Compound, Space group, System, Functional, Result
TlLuSe2, R-3m, start: r²SCAN, G0W0@r2SCAN, lowest direct QP gap from one-shot GW starting from r2SCAN 2.99 eV; r2SCAN-based G0W0 direct–fundamental gap difference 1.10 eV
BaB2OF6, C2, -, GGA-PBE, volume 15.6 Å3/atom